crystal; space group; system; theory; net spin magnetization summed over all Mg sites [electrons]; net spin magnetization summed over all N sites [electrons]; net spin magnetization summed over all O sites [electrons]; net spin magnetization summed over all Ti sites [electrons]
MgO; Fm-3m; N on O's site next to Ti on Mg's site, charge 0, spin 1/2, about C4v symmetry; HSE06; 0.01; -0.03; 0.11; 0.90